Task: estimate the PBEsol result for KClO3 in Pnma.
Answer: enthalpy of formation -0.8 eV per atom
Experimentally, KClO3 (P21/m) has a formation enthalpy of -93.5 kcal/mol (298 K).

Task: estimate the HSEsol result for cubic KSnCl$_3$.
Answer: enthalpy of formation -1.4 eV per atom

Q: What does r²SCAN give for Li2ICl in P-4m2?
A: The enthalpy of formation is -1.7 eV per atom.

Q: What does r²SCAN give for YbCd2P2 in P-3m1?
A: The enthalpy of formation is -0.7 eV per atom.

Task: estimate the r²SCAN result for Ba1 P1 Sb1 Zn1 in P4/nmm.
Answer: enthalpy of formation -0.8 eV per atom

Task: estimate the PBE result for Ir7 V9 in I4/mmm.
Answer: enthalpy of formation -0.4 eV per atom

Q: What does r²SCAN give for Na3MgNbO5 in C2?
A: The enthalpy of formation is -2.5 eV per atom.

Q: What does HSE06 give for Ag1 Br6 La1 Rb2 in Fm$\bar{3}$m?
A: The enthalpy of formation is -1.7 eV per atom.